Calculated properties

When Ca9Te2Se (C2/m) is calculated with MACE-MPA-0 (machine-learned potential), the B0 is 21 GPa.

We ran MACE-MPA-0 (machine-learned potential) on tetragonal As2Mg4O (No. 139) and found that its B0 is 80 GPa.

When Rh3PdGa2 (P2/m) is calculated with SevenNet-l3i5 (machine-learned potential), the B0 is 183 GPa.

When monoclinic O5Sb2Sr2 (No. 12) is calculated with LDA (remark: doubtful: it relaxed to a cell whose proportions differ from the given one's by over 8%), the B0 is 70 GPa.